Computed values

crystal & space group & case & functional & remark & result \\
\hline
pristine molybdenum (110) substrate & - & F atom (bonded to 3 Mo of the surface) of reacted HF (split into F (on Mo) and H (on Mo)), at a coverage of 0.89/nm² & RPBE ΔSCF on r2SCAN+rVV10 geometries & its lab check passed, but had no case like this; other products may be lower & F 1s binding energy (referenced to the Fermi level, calibrated to one measured line) 684.58 eV \\
amorphous form of InGaZnO4 & - & In atom (with a share of the trapped electrons; neighbours O at 2.06, 2.15 and 2.16 Å; nearest metal In at 2.87 Å; 3.64 Å from the defect) at an O vacancy holding one H (charge -1; as H on metal; the missing O was bonded to 2 In and 1 Zn; nearest metals In at 2.0 Å, In at 2.1 Å, Zn at 2.4 Å, Ga at 2.8 Å and Ga at 2.9 Å) & r2SCAN ΔSCF & not checked against measurements; a learned potential made the glass; metals trap two of the electrons, and in HSE06 such forms are almost never as stable as charge +1; without the cell's charged background, about 0.2 eV higher per unit of positive charge & indium 3d core-level binding energy minus its mean value in the film without defects -0.52 eV \\
amorphous InGaZnO_x (In/Ga/Zn molar ratio 1/4/1) & - & O atom (bonded to 2 Ga and 2 Zn; 3.78 Å from the defect) at interstitial H (charge -1; as a hydroxyl; nearest metals Ga at 2.6 Å, In at 2.7 Å, In at 2.8 Å, In at 2.9 Å and Zn at 2.9 Å) & r2SCAN meta-GGA & not checked against measurements; a learned potential made the glass; metals trap two of the electrons, and in HSE06 such forms are almost never as stable as charge +1; includes a lasting rearrangement of the glass; without the cell's charged background, about 0.2 eV higher per unit of positive charge; with the core hole its sign may differ & O 1s binding energy shift without final-state effects, relative to the O average in the defect-free film 0.20 eV; O 1s binding energy shift without final-state effects, relative to the same atom in the absence of the defect -0.43 eV \\
bare anatase TiO2 (001) slab & - & etch step *TiF + HF(g) → *TiF-F + H (on 1 OH) (HF splitting its H-F bond; once the site has reacted with 1 HF), lateral cell area of 1.28 nm² & RPBE//r2SCAN+rVV10 & not checked against measurements; other bonds change too & relative energy of the most energetically favourable product found for the same dissociation (separated reactants taken as zero, bonding possibly unlike that in the equation) -0.15 eV \\
HfO2:Sr (Pca2₁, 3.12% cation-site substitution, 1.56% of O sites vacant for charge balance) & - & (001) epitaxial film, biaxial strain of +3%, alloy modelled by one Hf31SrO63 SQS, spatially uniform switching by oxygen transit through the metal planes, via Pbcm & r2SCAN+rVV10 & - & mean distance moved by the anions relative to the cations 0.759 Å; effective charge of an anion over its travel -2.11 e \\
zinc-blende GaP & F-43m & As on Ga's site, neutral, 1e20 defects/cm³ & PBEsol (partly with r2SCAN force constants) + T-matrix and Boltzmann transport & the same calculation in r2SCAN missed its lab check; from a small supercell, whose images affect the defect strongly; the force constants are rough & mean phonon-defect scattering rate at 0.5 THz (mass perturbation only) 6.2e-05 ns⁻¹; mean phonon-defect scattering rate at 1 THz (mass perturbation only) 0.0012 ns⁻¹; mean phonon-defect scattering rate at 1.5 THz (mass perturbation only) 0.0082 ns⁻¹; mean phonon-defect scattering rate at 2 THz (mass perturbation only) 0.049 ns⁻¹; mean phonon-defect scattering rate at 3 THz (mass perturbation only) 0.65 ns⁻¹ \\
quartz (SiO2) & P3221 & Ir_i defect, overall spin moment 1 μB when the defect charge is +2, 2 μB when it is +1, metastable arrangement when it is +1 & HISS & - & ΔQ (+2/+1) 6.28 amu^½ Å; peak atomic displacement for the +2/+1 charge-state pair 0.52 Å \\
SiO2 on (001) silicon & - & Si dangling bond (backed by three Si, a centre of the Pb family) near the interface, z = 1.0 Å into Si, with z = 0 at interface 1 & HSE06 hybrid DFT & one site in one model & net spin magnetic moment in charge state -1 0.00 μ_B; shortest bond distance from the Si atom, to a neighboring Si, charge state -1 2.337 Å; IAO charge of the Si atom, charge state -1 -0.39 e \\